Simulation summary

Formula	Space group	Case	Method	Remark	Energy relative to the R3m ordering with 38% unlike pairs [meV atom⁻¹]
GaAlN2	R3m	R3m order with 25% unlike pairs	PBEsol0	doubtful: it includes the strain energy of another functional's geometry	0.634